DFT results

MEAM (force field) gives MnFe7 (I4/mmm) a lowest optical phonon at the zone centre (negative if imaginary) of 148.6 cm⁻¹. HSE06 predicts that Mn2Fe2Pt3 (Imm2) (remark: doubtful: it includes the strain energy of another functional's geometry) has a formation energy of -0.01 eV/atom. rVV10 gives Cu₂HfTe₃ (#11) a bulk modulus of 29 GPa. TM gives Pd₄CuAgSn₂ (#129) (under 16 GPa) a density of states within about 0.4 eV of the Fermi level of 0.371 states/eV per atom.